formula, symmetry, system, experiment, theory, bulk elastic modulus [GPa]
LiFeAlH6, P31c, -, -, r²SCAN, 49
Ca3N2, C2/m, -, -, r²SCAN, 59
La2VN3, Immm, -, -, r²SCAN, 155
FeB2, Pmmn, -, -, r²SCAN, 278
Ba2SrWO6, Fm-3m, -, -, r²SCAN, 116
La7Ti4OsO21, P3c1, -, -, r²SCAN+U, 160
CoNi3Be4, R3, -, -, r²SCAN, 173
RbAgNiF6, F-43m, -, -, r²SCAN+U, 85
Zr6MnRu3Ga2O2, Imm2, -, -, r²SCAN, 173
Th2BTe, R-3m, -, -, r²SCAN+rVV10, 94
Pb5SnO8, P2/m, -, -, r²SCAN+rVV10, 57
Sr4Mn2NCl9, I-42m, -, -, r²SCAN+U+rVV10, 43
Ca3LaCo4N4, P-42m, -, -, r²SCAN, 108
CaNiAl2, Cmcm, -, -, r²SCAN, 64
Al2SbAs, I-42d, -, -, r²SCAN, 65
NaSmS2, R-3m, -, -, r²SCAN, 47
Sr4Be3Si20, Pm-3n, -, -, r²SCAN, 79
Sc2NiCu, Amm2, -, -, r²SCAN, 95
TiCr3B8, R3m, spin-restricted, -, r²SCAN, 288
Ni2CrRuO6, R-3, -, -, r²SCAN+U, 198
SrPbLaFeO6, P21, -, -, r²SCAN+U, 150
HfTiMnNiSi2, P31m, -, -, r²SCAN+rVV10, 132
aluminum phosphate (AlPO4), Pnma, -, "AlPO4 (berlinite, P3121): bulk modulus 29.3 GPa (single crystal, 298 K, adiabatic)", r²SCAN, 95
V2PdAu2, C2/m, -, -, r²SCAN, 152
PtO(OH)2, P2_12_12_1, -, -, r²SCAN, 87
MnNi4Be2Ga, P4/nmm, -, -, r²SCAN, 179
Ag2ScAlO4, P2/m, -, -, r²SCAN, 152
Be4BP, Pnma, -, -, r²SCAN, 122
ordered Ta0.125Nb0.875Mn2Sn, I4mm, -, -, r²SCAN, 101
Mg3Fe12Ni8B6, Fm-3m, -, -, r²SCAN, 174
K5Sr4Ta5Tc4O27, P4/mmm, -, -, r²SCAN, 187
GeBi2Po2Te2, R-3m, -, -, r²SCAN+D4, 30